r2SCAN+rVV10 predicts that an unsupported 6-cation-layer (010) slab cleaved from ferroelectric o-HfO2 (Pca21) (polar along c, each face carrying 2 H2O per 26 Å² surface cell) (remark: not checked against measurements; sensitive to the arrangement of H) has a magnitude of the vacuum-level step across the film of 0.00 eV and an IP − IP_bare (each from the bulk valence band edge and averaged over both faces) of -0.59 eV.

PBEsol on r2SCAN+rVV10 geometries predicts that a slab model of the tetragonal ZrO2 (001) surface (P42/nmc, free-standing, 6 cation layers) (1 adsorbed NH3 per face per 26 Å² surface unit cell, indices based on a 3.6 × 3.6 × 5.2 Å unit cell) (remark: not checked against measurements; the film left that phase as it relaxed, and what it became depends on the search; sensitive to the arrangement of H) has a magnitude of the vacuum-level step across the film of 0.03 eV.